At the LDA level, MoZrCl4 (space group P2/m) (in the VMoCl4 lattice) shows a near-Fermi-level density of states (DOS, window half-width ≈ 0.2 eV) of 0.322 states/eV per atom.
At the r²SCAN level, Na2CoAlF7 (space group Imma) shows a magnetic moment of 0.00 μ_B/atom.